First-principles data

| compound | case | functional | remark | piezoelectric constant d33,f of a clamped film (along its normal) [pm/V] |
|---|---|---|---|---|
| polar orthorhombic (Pca21) HfO2 with Ba on 6.25% of the cation sites and compensating vacancies on 3.12% of the O sites | (111) film at -2% biaxial strain, one quasi-random Hf30Ba2O62 cell, single domain, axis 1 the long one and 3 along the polarization as counted from fluorite | LDA | not checked against measurements | -5.77 |